Calculated properties

With TASK, we obtain for Si on Ga's site near the interface of Al2O3 on cation-terminated In0.5Ga0.5As(001) (3.7 Å into the In0.5Ga0.5As from interface 1, the upper cation-terminated (001) face of In0.5Ga0.5As against Al2O3) (remark: one site in one model; shallow levels aren't counted) a stable charge across the gap of In0.5Ga0.5As of 1 e.
With r²SCAN+rVV10//rev-vdW-DF2, we obtain for SiH3N(CH3)2/IrSi(011) (b < a < c setting, Si-terminated) with 19.1 Ir/nm² preadsorbed (lateral cell area: 1.57 nm²) (remark: the same calculation in rev-vdW-DF2 missed its lab check on clean surfaces; it may split as it lands) an adsorption energy (negative if bound) of -1.82 eV.
Calculations on an Al atom (bonded to 4 O at 1.71 to 1.72 Å; 2.2 Å from the defect's centre; 1.5 Å into the amorphous Al2O3 from the interface) at an O vacancy (charge +2; 2.0 Å into the amorphous Al2O3 from the interface) in a stack of amorphous ZrO2 film on amorphous Al2O3 with HSE06 ΔSCF (remark: atoms' shifts narrowly missed their lab check; one small model of the interface; includes a wider rearrangement of the stack; the frozen core made Al's shifts 12% off in test molecules) yield a core-level Al 2p binding-energy shift (relative to the mean line inside the amorphous Al2O3 without the defect) of -0.18 eV.
With rev-vdW-DF2, we obtain for HCOOH* dissociation into HCO* and OH* on Cl-precovered Ir(111) (7.8 Cl/nm²) (lateral cell area: 1.03 nm²) (remark: not checked against measurements; the layer rearranges into a higher form than its reference, and a lower one may exist; the search may have missed a lower arrangement of the layer) a reaction energy (each species adsorbed separately) of 0.69 eV.
Calculations on Hf-O bond breaking by H2O in the water-solvated Hf(OH)F2-OHf(OH)3 cluster model of HfO2 (hydrolysis in pure water, 3 additional explicit water molecules) with PBE0-D3(BJ)/SMD//B3LYP-D4 (remark: this method missed its lab check; the metal has fewer neighbors than in many solids, so may react far more easily than its film; the metal may hold too few waters; ωB97M-V's barriers on metals are below measured ones; forms with a further bridge, which can be much lower, were left out) yield a Gibbs energy barrier at 25 °C (largest rise from the reactants or any minimum reached first) of 55.0 kJ/mol and a log10 of the Eyring rate per bond in s⁻¹ (25 °C, in pure water) of 3.2.
Calculations on the H_{i}-Al_{Ge} associate in hexagonal GeO2 (net charge 0 e) with r2SCAN meta-GGA (remark: such values missed their lab check) yield an initial-state Ge 2p binding-energy shift from the perfect crystal (one atom 3.1 Å from the defect's centre) of -0.37 eV, an initial-state O 1s binding-energy shift from the perfect crystal (one atom 3.2 Å from the defect's centre) of -0.09 eV, an initial-state O 1s binding-energy shift from the perfect crystal (one atom 3.4 Å from the defect's centre) of 0.11 eV, an initial-state O 1s binding-energy shift from the perfect crystal (one atom 3.5 Å from the defect's centre) of 0.28 eV, an initial-state Ge 2p binding-energy shift from the perfect crystal (one atom 3.9 Å from the defect's centre) of -0.37 eV and an initial-state Ge 2p binding-energy shift from the perfect crystal (one atom 4.0 Å from the defect's centre) of 0.18 eV.
With DFT-LDA, we obtain for vacancy-compensated Sc-doped Hf0.25Zr0.75O2 in the antipolar Pbca structure, 6.25% Sc on cation sites, 1.56% V_O on O sites (no applied stress, one SQS realization with cell contents Zr23Hf7Sc2O63) (remark: not checked against measurements) an energy relative to the polar Pca21 phase of -11.3 meV per formula unit.
Calculations on interstitial H near the interface of SiO2 with Al0.25Ga0.75N of either polarity (2.4 Å on the SiO2 side of interface 2 (N-face Al0.25Ga0.75N(000-1)/a-SiO2), bonded to 1 O at charge +1 and 1 Ga at charge -1, EF = VBM(Al0.25Ga0.75N), reservoir: H2 molecules) with HSE06 hybrid DFT (remark: one site in one model; its depth differs with its charge; not checked against measurements) yield a formation energy (charge -1) of 3.65 eV.